DFT results

At the PET-OMat-S (machine-learned potential) level, monoclinic V2Au (space group #12) (ε_[001] = -1.6%, uniaxial) shows a mean atomic volume of 14.8 Å3/atom.